Q: What does PBEsol ΔSCF on r2SCAN+rVV10 geometries give for a surface Pt atom (bonded to 9 Pt, and to C and W of the adsorbate; 0.1 Å above the adsorbate-free surface's top heavy atom) beside the adsorbed product of the step W(CO)6 → W(CO)5* + CO* on adsorbate-free Pt(111) (adsorbate coverage of 0.94 per nm²) (remark: its lab check passed, but had no case like this; the program warned about the relaxation's electronic state; the product may have lower forms)?
A: The Pt 4f7/2 binding energy (referenced to the Fermi level, calibrated to one measured line) is 71.48 eV and the ΔBE(Pt 4f7/2) vs. the substrate peak is 0.42 eV.